compound & space group & case & method & remark & result \\
\hline
amorphous InGaZnO_x (In/Ga/Zn molar ratio 1/4/1) & - & O atom (bonded to 3 Ga at 1.82 to 2.16 Å), defect-free, quenched sample 2 & r2SCAN & such values missed their lab check; a learned potential made the glass & ¹⁷O quadrupolar coupling constant C_Q 7.00 MHz; quadrupolar asymmetry 0.51 \\
gas-phase dissociation AuMe(PF3)⁻ → AuMe + PF3⁻ & - & - & ωB97M-V//ωB97X-D3(BJ) & not checked against measurements & ΔE_diss(0 K) 2.25 eV \\
cubic diamond (C) & - & vacancy-mediated As diffusion on the C sublattice, path: the lowest for long-range travel, charge -1 & HSE06 & depends on the cell's size & activation barrier for hopping 8.83 eV \\
bare TiN(100) & - & methanesulfonic acid adsorbed, 1.16 nm² cell & transition-state theory on rev-vdW-DF2//r2SCAN+rVV10 & not checked against measurements & Arrhenius desorption activation energy of the intact molecule at 250 °C 0.71 eV; log10 of the first-order rate constant for molecular desorption in s⁻¹ at 150 °C 8.6; log10 of the first-order rate constant for molecular desorption in s⁻¹ at 250 °C 10.2; log10 of the first-order rate constant for molecular desorption in s⁻¹ at 350 °C 11.3; log10 of the first-order rate constant for molecular desorption in s⁻¹ at 450 °C 12.1 \\
SiMe3(NMe2) adsorbed on α-cristobalite SiO2(101) with 2.4 OSiMe3 and 2.4 OH per nm² & - & coverage 0.61 per nm², intact & RPBE-D3//r2SCAN+rVV10 & not checked against measurements; one of several forms of this termination & ΔE_ads (negative means binding) -0.48 eV \\
AlHf & Cmcm & N substituting for Al in an off-center position & PBEsol & not checked against measurements & E_f − E_f,min for N sites, Hf-rich limit bounded by zero native defect formation energy 1.39 eV; E_f − E_f,min for N sites, Al-rich limit bounded by zero native defect formation energy 2.55 eV; defect formation energy relative to the lowest-energy N site, with chemical potentials halfway between their extremes 1.97 eV \\
a-In-Zn-O (cation ratio In:Zn = 2:1) & - & In atom (bonded to 5 O; 3.60 Å from the defect) at interstitial H (charge -1; as H on metal; nearest metals Zn at 1.6 Å, In at 2.1 Å, In at 3.1 Å, In at 3.6 Å and Zn at 3.6 Å) & r2SCAN & not checked against measurements; a learned potential made the glass; usually not the lowest form at this charge; without the cell's charged background, about 0.2 eV higher per unit of positive charge; with the core hole its sign may differ & initial-state chemical shift of the In 1s binding energy from its mean in the defect-free film -0.12 eV; defect-induced initial-state shift in the In 1s binding energy of the same atom 0.01 eV \\
the aqueous cleavage of the Si-C bond of Si(OH)3-CH3 (a cluster model of a low-k organosilicate) by two HF & - & 3 further explicit waters, etchant at 1 mol/L, its parts already together, associative path & LC-ωPBE-D3(BJ)/SMD//B3LYP-D4 & this method missed its lab check & ΔG‡(25 °C, largest rise from reactants or any earlier minimum) 169.6 kJ mol⁻¹; log₁₀(k_TST/s⁻¹) per bond (25 °C, [preassociated etchant] = 1 M) -16.9 \\
aqueous [YCl(H2O)7]²⁺ & - & dodecahedral, singlet & B3LYP-D4/C-PCM with no outer waters & - & harmonic frequency of the highest-energy normal mode 3842 cm⁻¹ \\
additional C atom in a-Ta4N5 & - & mean over cells, without zero-point energy & RPBE on rescaled r2SCAN geometries & not checked against measurements; the glass itself settled at a site, which makes this unsure; for H in metallic glasses such barriers are mostly above the measured ones; a learned potential made the glass & activation energy for diffusion 3.10 eV \\
CH3CH(CH3)CH3(a) → CH3C(CH3)CH3(a) + H(a) on the Si-terminated (112) face of the tetragonal polymorph of WSi2 & - & - & harmonic transition-state theory on optB88-vdW//rev-vdW-DF2 & the same calculation in rev-vdW-DF2 missed its lab check on barriers & log10 k_fwd (s⁻¹) at 200 °C -2.1; log10 k_fwd (s⁻¹) at 300 °C 0.4; log10 k_fwd (s⁻¹) at 400 °C 2.1; log10(k_rev/s⁻¹) at 300 °C, per site at unit coverages -6.4; log10 of the reaction probability per gas-surface collision at 300 °C -10.9 \\
gas-phase reaction [WI5]2 → 2 WI5 & - & - & a collision-limit estimate on ωB97M-V//PBE0-D3(BJ) & not checked against measurements; a ground state's spin is unsure; at the collision or kT/h limit & log10 of the upper limit to the high-pressure-limit rate constant (s⁻¹) at 200 °C 13.0 \\
AlHBr on the Al-terminated (110) surface of Al3Ti & - & - & RPBE//rev-vdW-DF2 & the same calculation in rev-vdW-DF2 missed its lab check & ΔE_f vs. Al(s) and HBr(g) -1.58 eV \\
the reaction Mo(cyclo[CCHCHCHCH])(CH2CHCH2)(CO)2* → Mo(CH2CHCH2)(CO)2* + cyclo[CCHCHCHCH]* on Mo(111) & - & - & RPBE//rev-vdW-DF2 & the saddle has no imaginary mode on a rigid slab; the barrier may be far too high, as the path may not begin at the reactant's lowest pose & forward activation barrier from the adsorbed reactant 0.58 eV \\
bare Ru(0001) slab & - & O atom (bonded to C, and to Ru of the surface; one of 2 alike) of intact adsorbed RuCpEt(CO)2, coverage 0.99 per nm² & r2SCAN on r2SCAN+rVV10 geometries & at best metastable, as a reacted form is lower & initial-state Bader charge of O (no core hole) -1.12 e; Bader atomic charge q(O) in the core-hole final state, hole charge counted -0.76 e; Bader electron gain ΔN of the adsorbate in response to core ionization (overestimates the transferred charge) 0.85; range (max − min) of O 1s shifts over like atoms in the initial-state approximation 0.10 eV \\
amorphous InGaZnO_x (In/Ga/Zn molar ratio 4/1/1) & - & interstitial H (charge 0; with a neutral H atom or a hole on O) & HSE06 on r2SCAN geometries & not checked against measurements; a learned potential made the glass; such forms are almost never the stable ones; most sites ionize in HSE06 & second-moment width √M_2 of the whole EPR spectrum from In, Ga and H hyperfine couplings (mean value for 5 sites) 28.2 mT; SD of the complete ESR hyperfine pattern from In, Ga and H (minimum of 5 sites) 17.4 mT; SD of the complete ESR hyperfine pattern from In, Ga and H (maximum of 5 sites) 44.5 mT; spread in overall ESR rms width from combined In, Ga and H hfs (1σ over 5 sites) 12.0 mT \\